Computed values

## Pd4Ni2Pt3 (space group Fmm2, orthorhombic)
DFT-PBEsol results
formation energy referenced to the I4/mmm phases of Pd4Ni5 and Pd4Pt5: -16.31 meV/atom
Poisson's ratio (Hill): 0.351
isotropic aggregate V_P: 4.709 km/s
polycrystalline shear wave velocity: 2.256 km/s
elastic-constant Debye temperature T_D: 314.2 K